DFT results

According to r²SCAN, a vacancy of Hf next to interstitial H in monoclinic HfO2 [P21/c] (charge -1, at a 3-fold site of O, C1 symmetry, local vibrational mode: the highest of 3, mainly a stretch of O-H) (remark: the structure may be metastable in r2SCAN; the structure changed as it relaxed) has a fractional contribution of the defect's hydrogen atom to the kinetic energy of the mode of 0.94 and a mode kinetic energy fraction on O at 0.97 Å from the defect's H of 0.06.

According to rev-vdW-DF2, CH3NCH on Al-terminated γ-TiAl(110) has a shortest interfacial C–Al bond, adsorbate C to surface Al of 2.03 Å, a shortest interfacial C–Ti bond, adsorbate C to surface Ti of 2.17 Å, a shortest interfacial H–Ti bond, adsorbate H to surface Ti of 1.95 Å, a shortest interfacial N–Al bond, adsorbate N to surface Al of 1.93 Å, a shortest interfacial N–Ti bond, adsorbate N to surface Ti of 2.29 Å and a longest C-H bond length in the adsorbate of 1.17 Å.

At the r²SCAN level, an In atom (bonded to 6 O at 2.11 to 2.26 Å) in amorphous mixed oxide of indium, gallium and zinc in the atomic proportions 2:1:2 (defect-free, quenched sample 4) (remark: such values missed their lab check, which had only other elements; a learned potential made the glass) shows a quadrupole coupling constant C_Q of ¹¹⁵In of -54 MHz and an asymmetry parameter η of the electric field gradient tensor of 0.61.

According to rev-vdW-DF2, the reaction Rh(hfac)* + O* → Rh* + CF3C(O)2CHC(CF3)O* on Rh(211) (hfac: hexafluoroacetylacetonate) (remark: this method puts whole depositions too far uphill) has a ΔE_r (each adsorbed species calculated separately) of 0.85 eV.

At the r²SCAN level, an O atom (bonded to 4 In; 3.72 Å from the defect) at an O vacancy (charge 0; the missing O was bonded to 3 In; nearest metals In at 1.9 Å, In at 2.5 Å, In at 2.5 Å, In at 3.1 Å and In at 3.3 Å) in a-In-Zn-O (cation ratio In:Zn = 5:1) (remark: such values missed their lab check; a learned potential made the glass; it may ionize in a larger cell) shows a C_Q (e²qQ/h) of ¹⁷O of 2.18 MHz and an asymmetry parameter η of the electric field gradient tensor of 0.61.

At the transition-state theory on rev-vdW-DF2//r2SCAN+rVV10 level, tricarbonyl(trimethylenemethane)ruthenium adsorbed on a full inhibitor layer of (dimethylamino)trimethylsilane (bound by SiMe3(NMe2) + H* → SiC3H9* + C2H7N; 3.4 per nm²), less one molecule per cell, on amorphous TiO2 surface with an OH density of 4.1 nm⁻² (1.46 nm² cell, gas at 10 Pa) (remark: not checked against measurements; one patch of a glass that a learned potential made; with estimated vibrations) shows a log10 θ_mol,eq (fractional, non-reactive) at 250 °C of -9.5.

At the r2SCAN+rVV10 level, the reaction GeH4(g) → GeH3* + H* (dissociative adsorption) at the two atoms of one dimer (bare Si and bare Si) on bare Si(001)-2×1 surface with one C atom occupying the closest equivalent top-layer position that has no bond to the site (2.36 nm² cell) shows a bond distance of the new Ge-Si bond in the product state of 2.37 Å and a bond distance of the new H-Si bond in the product state of 1.49 Å.

According to transition-state theory on CCSD(T)//PBE0-D3(BJ), the gas-phase reaction In(OiPr)3 → In(OH)(OiPr)2 + propene (remark: not checked against measurements) has a log10(k∞/s⁻¹) at 200 °C of -13.7, a log10(k∞/s⁻¹) at 300 °C of -8.7 and a log10(k∞/s⁻¹) at 400 °C of -5.2.